Calculated properties

1T-VTe2 by LDA => magnetization M 0.28 Bohr magnetons per atom
Mn2InGa (P4/mmm) by HISS => B_0 61 GPa
CoPdAu2In (P3m1) by GGA-PBEsol (remark: not the ground state) => E_f 0.07 eV atom⁻¹
LuSnO2 (C2/m) by optPBE-vdW => D(E) averaged from about 0.4 eV below to about 0.4 eV above E_F 0.137 states/eV per atom
Hf4IrAg (P4/mmm) by r²SCAN+SOC => D(E) averaged from about 0.4 eV below to about 0.4 eV above E_F 0.531 states/eV per atom
Ba2Sn3O8 (C2/m), under biaxial strain of +0.75% in the (001) plane by SevenNet-l3i5 (machine-learned potential) => V/N 17.0 Å3/atom
ordered AgIn0.75Ga0.25O2 (P-3m1) by GGA-PBEsol => elastic tensor component C33 345.7 GPa, elastic tensor component C44 12.12 GPa, VRH Poisson's ratio 0.382
PdTa2S4Se2 (C2/m) by HSE06+D3(BJ) => computed bandgap energy 0.00 eV
InGa2B2As5 (R3m) by BEEF-vdW => E_f 0.09 eV atom⁻¹
KCuH2 (C2/m), +2% axial strain in the [001] direction by HSE06 => computed bandgap energy 2.25 eV
hexagonal CdS, under biaxial strain of +3% in the (0001) plane by GGA-PBEsol => computed direct band gap 0.999 eV [experimental value: unstrained CdS (P63mc): band gap 2.4 eV (bulk)]
Mo4Pt (R-3m) by GGA-PBEsol => B_0 275 GPa
CaAg2Se2 (P-3m1) by PET-OMAD-S+D3(BJ) (machine-learned potential) => lowest zone-centre optic mode frequency (negative when imaginary) 68.15 cm^-1
Ag2HfI6 (R-3) by GGA-PBEsol => hole conductivity effective mass (directional harmonic mean) 0.769 mₑ
LaPt2As2 (I4/mmm) by r²SCAN => bulk resistivity at room temperature 29.1 uOhm cm
Ni5Al3 (Cmmm), +2% biaxial strain in (100), no Poisson relaxation by GGA-PBEsol => D(E) averaged from about 0.2 eV below to about 0.2 eV above E_F 0.523 states/eV per atom, strain energy per atom 10.88 meV/atom, mean in-plane stress (negative in compression) 7.162 GPa